DFT results

Within HSE06, a (11-20)-oriented surface of ordered Cd0.2Hg0.4Zn0.4Se (R3m) (8.4 Å slab) is found to have a mean nearest-neighbor separation of 2.513 Å, a slab thickness d between the centres of the outermost atoms of 7.102 Å and a smallest interatomic separation of 2.399 Å.
Within HSE06, a (11-20)-oriented surface of ordered LaIn0.25Ga0.75 (R-3m) (5.3 Å slab) (remark: doubtful: the cells may differ in a second way, such as a distortion that only some of them made, so their differences needn't come from the stated change) is found to have an electron work function of 2.9 eV.
Within MVS, the (101) surface of Y5Ru4Ni (P4/mmm) (13.2 Å film) is found to have an electron work function of 3.2 eV.
Within OFR2, Sn substituting for Ti (site 4 of 4) in HfTi4NbN6 (Pm) (1 in 8) is found to have a density of states within about 0.4 eV of the Fermi energy of 0.403 states/eV per atom.
A (110)-oriented surface of strontium palladium telluride (SrPdTe) (I4_1md) (9.4 Å slab) was studied in r2SCAN+rVV10, where its E_vac − E_CBM equals 3.1 eV.
barium zinc rhenium oxide (Ba2ZnReO6) (Fm-3m) was studied in r2SCAN-L, where its max. atomic spin moment m_s equals 0.751 μ_B.
A (100)-oriented surface of Co-Ni-Cu compound Co2Ni3Cu2 (I4mm) (6.1 Å slab) was studied in r2SCAN, where its surface energy equals 2.3 J/m2.
VPd3 (Pm-3m) was studied in HSEsol, where its net magnetization equals 0.5 μ_B/atom.
A 2D form of lead manganese bromide (PbMnBr4) (P2/m) (layer count 3) was studied in r2SCAN+rVV10, where its cleavage energy equals 0.2 J/m2.
Within HSEsol+SOC, a (100)-oriented slab of tin telluride (SnTe5) (around 11 Å in thickness) (remark: doubtful) is found to have a density of states within about 0.2 eV of the Fermi energy of 0.374 states/eV per atom.
Mo on the Mn site (Mo_Mn) in yttrium manganese germanide (YMnGe) (Pnma) (on 1 of 8 sublattice sites) was studied in MACE-MPA-0 (machine-learned potential), where its substitution energy E_sub equals 0.3 eV.
Ir on the Pt site (Ir_Pt) in B20 AlPt (P2_13) (on 1 of 16 sublattice sites) was studied in optB86b-vdW, where its density of states within about 0.4 eV of the Fermi energy equals 0.290 states/eV per atom.